DFT results

compound  symmetry  case  method  cleavage energy E_cl [J/m²]
BaRh2F12  P-1  sheet, 1 layer  r²SCAN+D3(BJ)  0.22
PtS2Cl2  C2/m  sheet, 2 layers  SevenNet-l3i5+D3(BJ) (machine-learned potential)  0.24
MnAsS4  C2/m  sheet, 2 layers  r²SCAN+rVV10  0.33
ScSbSe3  R3m  sheet, 1 layer  LDA  0.30